DFT results

Formula  System  Functional  Remark  Hopping barrier to a neighbouring vacant W site [eV]
substitutional bismuth on an tungsten site in a-W50Si20N30  sample mean, one value per site  PBEsol on r2SCAN geometries  not checked against measurements; a learned potential made the glass; other atoms move most in some hops; only 1 site gave a value; sites were chosen for an easy hop of the host's atom  0.82
substitutional germanium on an tungsten site in a-Ru46W28N26  sample mean, one value per site  PBEsol on r2SCAN geometries  not checked against measurements; a learned potential made the glass; some hops end in hardly any well; only 2 sites gave a value; sites were chosen for an easy hop of the host's atom  0.58